Li3Cd2In3 (Immm) by r²SCAN+rVV10 → net magnetic moment μ 0.00 μ_B/atom
kesterite-type CuZn₂InS₄ by DFT-r2SCAN → net magnetic moment μ 0.00 μ_B/atom